DFT results

1. CH₃C(O)CHC(CH₂)O/Ir(100) adsorption system: RPBE//rev-vdW-DF2 (remark: the same calculation in rev-vdW-DF2 missed its lab check) formation energy referenced to gas-phase CH₄, H₂O and H₂ 6.43 eV
2. CHCCHCH(O)CC/Rh(100) adsorption system: rev-vdW-DF2 (remark: this method missed its lab check) formation energy referenced to gas-phase CH₄, H₂O and H₂ 6.51 eV
3. Ni(dmap) adsorbed on Ni/Si-terminated NiSi(111) precovered with 13.0 Si per nm², 1.54 nm² cell, dmap: 1-dimethylamino-2-propoxide: optB88-vdW//rev-vdW-DF2 (remark: the same calculation in rev-vdW-DF2 missed its lab check on clean surfaces; the surface itself rearranges; the search may have missed a lower arrangement of the layer) E_form (ref. Ni(s), CH₄(g), H₂O(g), NH₃(g), H₂(g)) 1.49 eV
4. near-interfacial H_i defect in a heterostructure of HfO₂/SiO₂ on Si₀.₇₅Ge₀.₂₅(001) epitaxially strained to Si, 0.6 Å into the Si0.75Ge0.25 from interface 1, the upper (001) face of Si0.75Ge0.25 against SiO2, bonded to 2 Si at charge +1, bonded to 1 Si at charge -1, Fermi level at the VBM of Si0.75Ge0.25, against H2 molecules: hybrid DFT (HSE06) (remark: one site in one model; its rebonding leaves an atom further out short of a bond; not checked against measurements) E^f (q = -1) 1.64 eV
5. P substituting for C close to the interface of SiO₂ with the polar 4H-SiC surfaces, 1.2 Å into the 4H-SiC from interface 1, the Si face, (0001), of 4H-SiC against SiO2, at a site bonded to 4 Si, Fermi level at the VBM of 4H-SiC, against black P and graphite: hybrid DFT (HSE06) (remark: one site in one model; includes a wider rearrangement of the stack; its depth differs with its charge; not checked against measurements) E^f (q = -1) 6.73 eV
6. Al(CH₃)₂ClI adsorbed on Al/Cu-terminated η2-CuAl(001) (axes b < c < a): r2SCAN+rVV10//rev-vdW-DF2 (remark: the same calculation in rev-vdW-DF2 missed its lab check) E_form (ref. Al(s), CH₄(g), HCl(g), HI(g), H₂(g)) -3.12 eV
7. V_As near the interface of coherently strained In₀.₅Al₀.₅As on In₀.₅Ga₀.₅As(001), 3.7 Å into the In0.5Ga0.5As from interface 1, at a site bonded to 2 Ga + 2 In, Fermi level at the VBM of In0.5Ga0.5As, against grey As: DFT (r2SCAN) (remark: one site in one model; not converged with the cell's size; not checked against measurements) E^f (q = -1) 3.28 eV
8. Al(CH3CH(CH2)CH3)(iPr-amd) adsorbed on Al-terminated NiAl(100), iPr-amd: N,N'-diisopropylacetamidinate: optB88-vdW//rev-vdW-DF2 (remark: the same calculation in rev-vdW-DF2 missed its lab check) formation energy (reference phases: Al(s), CH₄(g), NH₃(g), H₂(g)) 5.18 eV
9. interstitial H near the interface of amorphous SiO2 on β-Ga2O3(-201), 5.2 Å into the β-Ga2O3 from interface 2, bonded to 1 O at charge +1, bonded to 2 Ga at charge -1, Fermi level at the VBM of β-Ga2O3, against H2 molecules: DFT (r2SCAN) (remark: one site in one model; not checked against measurements) E^f (q = -1) 4.14 eV
10. SiH₂CH₃ adsorbed on the Si-terminated C54-TiSi₂(111) surface precovered with 8.8 Si atoms/nm², 1.36 nm² of surface per periodic cell: RPBE//rev-vdW-DF2 (remark: the same calculation in rev-vdW-DF2 missed its lab check on clean surfaces) formation energy referenced to gas-phase CH₄, SiH₄ and H₂ 0.09 eV, ΔE_ads relative to the clean surface (positive = weaker adsorption) -0.26 eV
11. HCOO adsorbed on CO-precovered Ru(10-15) with 8.9 CO per nm², 1.35 nm² of surface per periodic cell: optB88-vdW//rev-vdW-DF2 (remark: the same calculation in rev-vdW-DF2 missed its lab check on clean surfaces; the search may have missed a lower arrangement of the layer) formation energy referenced to gas-phase H₂O, CH₄ and H₂ 0.78 eV, ΔE_ads relative to the clean surface (positive = weaker adsorption) 0.86 eV
12. near-interface O interstitial in the m-HfO₂(001)/a-SiO₂ stack, 5.1 Å into the monoclinic HfO2 from interface 2, bonded to 3 Hf + 1 O at charge +2, bonded to 3 Hf at charge -2, Fermi level at the VBM of monoclinic HfO2, against O2 molecules: DFT (r2SCAN) (remark: one site in one model; not checked against measurements) E^f (q = +1) 1.13 eV
13. Al-on-In substitutional defect near the amorphous Al₂O₃/amorphous In₃GaZn₂O₈ heterointerface, 0.1 Å into the amorphous Al2O3 from interface 1, at a site bonded to 5 O, Fermi level at the VBM of amorphous In3GaZn2O8, against fcc Al and tetragonal In: hybrid DFT (HSE06) (remark: one site in one model; a hybrid's energy for a metal is a doubtful reference; not checked against measurements) E^f (q = +2) -5.59 eV, E^f (q = +1) -4.33 eV, E^f (q = 0) -3.55 eV
14. CH₂OH* on O-precovered Mo(110), 8.0 O nm⁻², 1.12 nm² of surface per periodic cell: rev-vdW-DF2 (remark: this method missed its lab check on clean surfaces) formation energy referenced to gas-phase CH₄, H₂O and H₂ 0.74 eV, ΔE_ads relative to the clean surface (positive = weaker adsorption) 0.27 eV
15. SiFCH₃ adsorbed on Si-terminated ZrSi₂(021) (axes c < a < b): r2SCAN+rVV10//rev-vdW-DF2 (remark: the same calculation in rev-vdW-DF2 missed its lab check) formation energy relative to CH₄(g), SiH₄(g), HF(g) and H₂(g) -1.92 eV
16. CH₂N adsorbed on Si-terminated Mo₃Si(110) with 17.7 × 10¹⁴ atoms/cm² of predeposited Si, 1.35 nm² of surface per periodic cell: optB88-vdW//rev-vdW-DF2 (remark: the same calculation in rev-vdW-DF2 missed its lab check on clean surfaces; the surface itself rearranges; the layer rearranges into a higher form than its reference, and a lower one may exist; the search may have missed a lower arrangement of the layer) formation energy referenced to gas-phase CH₄, NH₃ and H₂ 0.78 eV, ΔE_ads relative to the clean surface (positive = weaker adsorption) -0.14 eV
17. oxygen interstitial near the heterointerface of an amorphous ZrO₂ film on amorphous Al₂O₃, 4.3 Å into the amorphous ZrO2 from interface 1, bonded to 1 O + 2 Zr at charge +2, bonded to 3 Zr at charge -2, Fermi level at the VBM of amorphous ZrO2, against O2 molecules: hybrid DFT (HSE06) (remark: one site in one model; includes a wider rearrangement of the stack; the defect moves or rebonds away from this site; its depth differs with its charge; not checked against measurements) E^f (q = +2) -1.56 eV
18. SiH₂CH₃ adsorbate on the Si termination of NiSi₂(111) with an existing CH₂CHCH₂ adlayer (5.2 CH₂CHCH₂ nm⁻²), 1.15 nm² of surface per periodic cell: optB88-vdW//rev-vdW-DF2 (remark: the same calculation in rev-vdW-DF2 missed its lab check on clean surfaces; the surface itself rearranges; the layer has a lower arrangement that the search missed; the search may have missed a lower arrangement of the layer) formation energy referenced to gas-phase CH₄, SiH₄ and H₂ 0.21 eV, ΔE_ads relative to the clean surface (positive = weaker adsorption) 0.74 eV
19. single H atom bound to the Si-terminated tetragonal WSi₂(112) slab already carrying 12.1 F adatoms per nm², 1.24 nm² of surface per periodic cell: RPBE//rev-vdW-DF2 (remark: the same calculation in rev-vdW-DF2 missed its lab check on clean surfaces; the surface itself rearranges; the layer has a lower arrangement that the search missed; the search may have missed a lower arrangement of the layer; may include a further rebuilding of the surface) formation energy referenced to gas-phase H₂ -0.27 eV, ΔE_ads relative to the clean surface (positive = weaker adsorption) 0.26 eV
20. a-In-Zn-O (In:Zn = 1:1) containing an Cl_i defect, for EF at the CB minimum and ½Cl₂ as the reservoir, at the position where Cl settles at charge -1 as chloride, with bond distances to Zn of 2.36, 2.51 and 2.69 Å: hybrid DFT (HSE06) (remark: a learned potential made the glass; not checked against measurements; one site in one model) defect formation energy E^f[X^q] for q = -1 -0.57 eV
21. cyclo[CH(SiI)CHCHCHCH] adsorbed on Mo/Si-terminated tetragonal MoSi2(110): rev-vdW-DF2 (remark: this method missed its lab check; some starts fell apart, so it may be short-lived) formation energy relative to HI(g), SiH₄(g), CH₄(g) and H₂(g) 2.59 eV
22. a-Ga-Zn-O (Ga:Zn = 2:1) containing an O_i defect, at a site where it rests at charge 0 as a peroxide ion, with O bonded to Ga at 1.96 Å, Zn at 2.02 Å, and O bonded to Zn at 1.98 Å, Ga at 1.98 Å, Fermi level at the conduction band minimum, against ½O2: HISS (remark: a learned potential made the glass; not checked against measurements, and a related check on crystals missed; one site in one model; includes a lasting rearrangement of the glass) defect formation energy E^f[X^q] for q = -2 -2.91 eV
23. vacant N site near the interface of SiO₂ on both polar faces of Al₀.₂₅Ga₀.₇₅N, 0.7 Å into the Al0.25Ga0.75N from interface 2, the N face, (000-1), of Al0.25Ga0.75N against SiO2, at a site bonded to 1 Al + 2 Ga + 1 Si, Fermi level at the VBM of Al0.25Ga0.75N, against N2 molecules: DFT (r2SCAN) (remark: one site in one model; the defect moves or rebonds away from this site; includes a wider rearrangement of the stack; not checked against measurements) E^f (q = +3) -1.07 eV
24. interface-adjacent O interstitial in the SiO₂/GaN(1-100) heterostructure, 0.7 Å into the amorphous SiO2 from interface 1, bonded to 2 Ga + 1 Si at charge +2, bonded to 1 Ga + 1 Si at charge -2, Fermi level at the VBM of GaN, against O2 molecules: hybrid DFT (HSE06) (remark: one site in one model; includes a wider rearrangement of the stack; the defect moves or rebonds away from this site; not checked against measurements) E^f (q = +2) -1.79 eV, E^f (q = +1) -0.81 eV